Calculated properties

Task: estimate the r²SCAN result for W2MnB4 (space group Immm).
Answer: μ_0M (r2SCAN) 0.00 T

Q: What does r²SCAN give for FeNi₇ (space group P6̄m2)?
A: The μ_0M (r2SCAN) is 1.11 T, the self-consistent r2SCAN anisotropy field is 0.4 T, the upper bound on (BH)_max from self-consistent r2SCAN is 226 kJ/m³ and the dimensionless magnetic hardness calculated self-consistently with r²SCAN is 0.43.

Task: estimate the r²SCAN result for TaMnAl (space group Cmcm).
Answer: μ_0M (r2SCAN) 0.00 T

Q: What does r²SCAN give for φ-Mn₃Al₁₀?
A: The μ_0M (r2SCAN) is 0.00 T.